DFT results

* AgHgSI (P212121), (010) surface, 7.6 Å film: HSE06 ionisation energy 6.50 eV
* bismuth(III) telluride, freestanding sheet: r2SCAN+D3(BJ) ionisation energy 5.48 eV
* RbCl2F (P4/mmm), (110) surface, 11.2 Å film: HSE06 ionisation energy 7.25 eV
* monoclinic AlBiTe$_{3}$(0 0 1) (P2$_{1}$/m), 21.4 Å thick: r2SCAN ionisation energy 4.29 eV